## Y-doped polar orthorhombic Hf0.5Zr0.5O2 (Pca2₁) with Y on 6.25% of cation sites and charge-compensating vacancies on 1.56% of O sites, σ = 0, Hf15Zr15Y2O63 SQS (one configuration), homogeneous P reversal through P4_2/nmc
r²SCAN+rVV10 results
volume per cation at the transition state: 33.81 Å³
theoretical Eg (at the transition state): 4.2 eV

## gas-phase diatomic BaCl dissociating to Ba + Cl
PBE0-D3(BJ)//ωB97X-D3(BJ) results
remark: not checked against measurements
BDE at 0 K: 4.77 eV

## ZrO2 (Pca2₁) doped with Ge at 6.25% of the cation sublattice, (001) film biaxially strained by +2%, one Zr30Ge2O64 SQS, P reversal in 32 f.u., lowest path found, path unconstrained
DFT (LDA) results
remark: not checked against measurements; the path passes a structure below both polar states; its saddle is one of uniform reversal
barrier height for polarization switching: 1.9 meV per formula unit

## one F atom replacing one O atom in amorphous In-Ga oxide (In:Ga atomic ratio 1:5), site mean, EF set to the CBM, μ values = ½E(F2) and ½E(O2)
DFT (r2SCAN) results
remark: a learned potential made the glass; not checked against measurements
formation energy of the defect in the +1 charge state: -0.37 eV

## first transition state in the aqueous cleavage of the Si-O bond of Si(OH)2-O in the ring Si(OH)2O(SiH2O) (a cluster model of strained SiO2) by water, 3 further explicit waters, in pure water, associative path; at this point: Si-O forms
B3LYP-D4/C-PCM results
interatomic distance r(Si-O) for the bond to the departing group: 1.696 Å
imaginary-mode frequency νi (magnitude): 51 cm-1
length of the partially formed Si-O bond: 2.621 Å
angle of the bond being formed to the leaving-group bond: 81 deg

## cleavage of the Ga–P bond by HF in water for the GaCl2(H2O)-PH2 cluster model of GaP, 3 additional explicit H₂O, etchant at 1 mol L⁻¹, path starting with binding of the new group at the metal center
ωB97M-V/SMD//B3LYP-D4 results
remark: this method missed its lab check; includes the metal's uptake of water; the metal may hold too few waters
relative Gibbs energy of the pre-reactive complex (25 °C, separated reactants as zero): 7.2 kJ/mol
Gibbs free energy of the first transition state (Ga-F bond formation and H transfer) relative to the separated reactants at 25 °C: 23.8 kJ/mol
relative Gibbs energy of intermediate 1 (bond intact, new group other than H2O on the metal center, 25 °C, separated reactants = 0): 4.7 kJ/mol
Gibbs free energy of the second transition state (H transfer) relative to the separated reactants at 25 °C: 45.3 kJ/mol
Gibbs energy of the 2nd intermediate with respect to the infinitely separated reactants at 25 °C (bond retained, new group other than water coordinated to the metal): -5.9 kJ/mol
ΔG of the product complex vs. separated reactants (25 °C): -20.2 kJ/mol

## hydrogenated amorphous carbon with 36 atomic percent hydrogen (simulated as C96H54), one HCl molecule, limiting constriction of one cell, ring size 24 (all C), centered 1.65 Å from the closest atom of the pristine network, d_min(H–C) = 1.62 Å
rev-vdW-DF2 on r²SCAN+rVV10 geometries results
remark: not checked against measurements; the glass is a bond-switching model; for the intact gas, which may also react with the glass; a lower path may be missing
permeation energy barrier ΔE_perm (top of the easiest pathway through the glass, with the free gas as zero): 1.79 eV
diffusion barrier (highest point on the lowest-barrier path through the glass, relative to the lowest-energy site): 2.38 eV

## gas-phase dissociative electron attachment e⁻ + Sb(OEt)3 → Sb(OEt)2 + OEt⁻
r²SCAN-D4//ωB97X-D3(BJ) results
remark: not checked against measurements
thermochemical threshold at 0 K: 1.54 eV

## gas-phase reaction SiPh(OMe)3 + HF → SiPhF(OMe)2 + MeOH
ωB97M-V//PBE0-D3(BJ) results
remark: not checked against measurements
reaction enthalpy change, ΔH_rxn (298 K): -38.0 kJ/mol
ΔGr at 298 K and 1 bar: -47 kJ/mol
ΔGr at 500 K and 1 bar: -54 kJ/mol
ΔGr at 700 K and 1 bar: -60 kJ/mol

## amorphous gallium zinc oxide with an atomic Ga:Zn ratio of 1:2, Ga atom (bonded to 4 O; 3.96 Å from the defect) at an O vacancy holding one H (charge +1; as H on metal; the missing O was bonded to 4 Zn; nearest metals Zn at 1.8 Å, Zn at 2.0 Å, Zn at 2.5 Å, Zn at 3.0 Å and Ga at 3.0 Å)
DFT (r2SCAN) results
remark: not checked against measurements; a learned potential made the glass; without the cell's charged background, about 0.2 eV higher per unit of positive charge; with the core hole its sign may differ
initial-state Ga 1s core-level binding energy shift relative to the Ga average in the defect-free film: 0.05 eV
initial-state Ga 1s core-level binding energy shift relative to the same atom in the defect-free structure: 0.47 eV

## amorphous phase of In-Ga-Zn-O with 2:2:1 cation stoichiometry, In atom (bonded to 5 O; to 6 O without the defect; 3.27 Å from the defect) at interstitial H (charge +1; as a hydroxyl; nearest metals In at 2.5 Å, In at 2.7 Å, In at 2.7 Å, In at 2.7 Å and Zn at 2.7 Å)
LAK on r²SCAN geometries results
remark: such values missed their lab check, which had only other elements; a learned potential made the glass; includes a lasting rearrangement of the glass
¹¹⁵In NQCC (C_Q): -319 MHz

## hydroxylated monoclinic HfO2(-111), with 2.3 terminal OH and 2.3 bridging OH per nm², surface Hf atom (bonded to 7 O; 1.6 Å below the adsorbate-free surface's top heavy atom) beside reacted HF (split into F (on Hf) and H (on O)), coverage 0.76 per nm²
PBEsol ΔSCF on r²SCAN+rVV10 geometries results
remark: its lab check passed, but had no case like this; its calibration, in a metal, may not carry over; other products may be lower; less sure for a transition metal in a compound
Hf 4f7/2 core-electron binding energy (CEBE) from the adsorbate-free substrate's vacuum level on a scale anchored to one measured line: 21.26 eV

## Cl⁻ + PbCl3⁺ ion-pair channel of gas-phase PbCl4 under electron impact
CCSD(T)//ωB97X-D3(BJ) results
remark: not checked against measurements
thermochemical threshold at 0 K: 8.26 eV

## amorphous phase of In-Ga-Zn-O with 1:1:2 cation stoichiometry, O atom (bonded to 1 In and 2 Ga; 3.05 Å from the defect) at an O vacancy holding one H (charge +1; as H on metal; the missing O was bonded to 1 In, 1 Ga and 2 Zn; nearest metals In at 2.0 Å, Zn at 2.3 Å, Zn at 2.4 Å, Ga at 2.7 Å and Zn at 3.5 Å)
LAK on r²SCAN geometries results
remark: such values missed their lab check; a learned potential made the glass; includes a lasting rearrangement of the glass
C_Q (e²qQ/h) of ¹⁷O: 5.26 MHz

## normal spinel magnesium aluminate, Cr-on-Al substitution (Cr_{Al})
DFT (r2SCAN) results
on-site magnetic moment of Cr in the 0 charge state, integrated over the PAW sphere: 2.65 μB
on-site magnetic moment of Cr in the -1 charge state, integrated over the PAW sphere: 3.35 μB

## amorphous phase of In-Ga-Zn-O with 4:2:3 cation stoichiometry, O atom (bonded to 2 In and 1 Zn at 1.87 to 2.12 Å), quenched, defect-free, sample ID 6
r²SCAN with semicore states results
remark: such values missed their lab check; a learned potential made the glass
C_Q (e²qQ/h) of ¹⁷O: 4.68 MHz

## baddeleyite (zirconia), In-on-Zr substitution (In_{Zr}), charge state -1, free-carrier scattering neglected, defect concentration 1 × 10²⁰ cm⁻³, directionally averaged
PBEsol (partly with r²SCAN force constants) + T-matrix and Boltzmann transport results
remark: the same calculation in r2SCAN missed its lab check on dopants that give free carriers; the defect's scattering is probably a little low; the host's anharmonic force constants fit less well than usual
lattice thermal conductivity κL at room temperature for a boundary mean free path of 20 nm: 4.89 W m⁻¹ K⁻¹
lattice thermal conductivity κL at room temperature for a boundary mean free path of 100 nm: 7.12 W m⁻¹ K⁻¹
lattice thermal conductivity κL at room temperature for a boundary mean free path of 1000 nm: 9.28 W m⁻¹ K⁻¹

## β-Si3N4(0001) slab terminated by 6.0 NH2 and 6.0 NH per square nanometer of surface, N atom (in F5H5HfN3W; bonded to 2 H and Hf) of the adsorbed product of the step Hf-N-H* + WF6 → Hf-N-WF5* + HF (earlier: HfCl4 binds at N-H and loses Cl as HCl, then NH3 replaces the grafted group's Cl with NH2, releasing HCl (three times)), θ = 0.67 nm⁻²
PBEsol ΔSCF on r²SCAN+rVV10 geometries results
remark: not checked against measurements; the product may have lower forms
N 1s chemical shift referenced to the nitrogen atom bonded to 3 H in the free NH3 molecule: -4.39 eV

## SiH2I2 adsorbed on Si(111)-(1×1)-H with monolayer H termination of the top Si atoms, intact molecule, surface coverage 0.87 nm^-2
r²SCAN+rVV10 results
remark: not checked against measurements
adsorption energy E_ads (negative = exothermic): -0.30 eV

## NH3 on hydroxylated α-Al2O3(0001) (5.1 terminal OH, 5.1 bridging OH per nm²), intact molecule, surface coverage 0.73 nm^-2
r²SCAN+rVV10 results
remark: at best metastable, as a reacted form is lower in r2SCAN+rVV10; a bond of the surface opens
deformation energy of the surface: 1.18 eV
adsorbate preparation energy: 0.01 eV
adsorbate-surface interaction energy E_int at the adsorbed geometry: -2.37 eV
Ec^nl contribution to E_ads: -0.19 eV
change in zero-point energy upon adsorption: 0.14 eV
largest harmonic wavenumber of the adsorbed species: 3536 cm-1

## α-quartz silica (space group P3_221, no. 154), Ge-on-Si substitution (Ge_{Si}), charge -1, spin 1/2, about C1 symmetry, nucleus: O with 1 Si at 1.59 Å and 1 Ge at 1.88 Å, 1.88 Å from the atom with the most spin, mean of 2 alike
PBEsol on HSE06 geometries results
remark: a lower, rearranged state exists; the sign means little, as η is near 1
¹⁷O quadrupole coupling constant: -3.79 MHz

## the Al adatom on Al-terminated L10 TiAl(100), ideal cut, lowest-energy termination
RPBE results
remark: the same calculation in r2SCAN missed its lab check on pure metals' adatoms; uses lower magnetic states in which it wasn't relaxed
migration barrier along [010]: 0.19 eV
activation energy Q for [010] diffusion, formation plus migration, at exact stoichiometry and 300 °C: 1.04 eV
migration barrier perpendicular to [010]: 0.40 eV
activation energy for diffusion perpendicular to [010] (formation + migration), stoichiometric crystal at 300 °C: 1.26 eV

## gas-phase dissociation ZrCl4(thf) → ZrCl4 + THF, thf: tetrahydrofuran
B2GP-PLYP-D3(BJ)//ωB97X-D3(BJ) results
remark: not checked against measurements
BDE at 0 K: 1.03 eV

## splitting of MoO2(C2H5)F* into co-products MoO2F* and C2H5* on the (110) face of molybdenum
r²SCAN+rVV10//rev-vdW-DF2 results
remark: this method puts whole depositions too far uphill
energy change of the surface reaction, each species adsorbed on its own: -0.56 eV

## cobalt-doped tetragonal Hf0.5Zr0.5O2 (space group P42/nmc) with Co on 6.25% of its cation sites and compensating vacancies on 3.12% of its O sites, cell and ions relaxed to zero stress, single Hf15Zr15Co2O62 SQS cell
DFT (r2SCAN) results
remark: the same calculation in r2SCAN+rVV10 missed its lab check
energy difference from the polar Pca2_1 phase, E − E(Pca2_1): 7.9 meV per formula unit

## Zn at the Σ3 (111)[1-10] symmetric tilt grain boundary in fcc Cu, one solute atom per 0.66 nm²
DFT (r2SCAN) results
remark: this method missed its lab check
lowest segregation energy, referenced to a substitutional site in bulk Cu (negative values favour segregation): 0.00 eV

## gaseous GaBr3(NHMe2)⁺, doublet, cation of: tribromo(dimethylamine)gallium
ωB97X-D3(BJ) results
maximum bond angle θ(Br-Ga-N): 112 deg

## gas-phase DEA channel HfO(OH) + e⁻ → HfO⁻ + OH
ωB97M-V//ωB97X-D3(BJ) results
remark: not checked against measurements
thermochemical threshold at 0 K: 4.08 eV

## Cl⁻ + LaHCl⁺ ion-pair channel of gas-phase LaHCl2 under electron impact
B2GP-PLYP-D3(BJ)//ωB97X-D3(BJ) results
remark: not checked against measurements
thermochemical threshold at 0 K: 7.58 eV

## gaseous HfCl4(py), name: tetrachloro(pyridine)hafnium
binary-encounter-Bethe (BEB) theory on Hartree-Fock orbitals with an ωB97M-V threshold results
remark: not checked against measurements; Hartree-Fock's electronic state may differ from DFT's
σ_max (total electron-impact ionization): 26.5 Å²
electron energy E_max at peak ionization cross section: 74 eV

## interstitial F in non-crystalline Ga2O3, fluoride site at q = -1, F–Ga bond lengths 2.05 and 2.05 Å, Fermi level at the CBM, referenced to ½F2
HISS results
remark: a learned potential made the glass; not checked against measurements; one site in one model
formation energy of the defect in the -1 charge state: -3.87 eV

## interstitial F in non-crystalline In2O3, fluoride-type F with three In nearest neighbors (2.13, 2.24, 2.63 Å), defect in the -1 state
DFT (r2SCAN) results
remark: a learned potential made the glass
ω_max of the defect (harmonic, host fixed): 375 cm-1
net Bader charge of that fluorine atom: -0.80 e